RPBE molecular dynamics predicts that one impact of a neutral 25 eV O atom on pristine tungsten (110) surface (normal incidence, impact parameter 0.87 Å to a topmost W and 0.84 Å to a second W 2.1 Å below the top, T = 0 K) (remark: not checked against measurements; one trajectory, not a mean) has a largest depth attained by O along the inward normal from the uppermost host atom (negative above it) of -0.52 Å and a peak slab-atom recoil energy of 3.47 eV.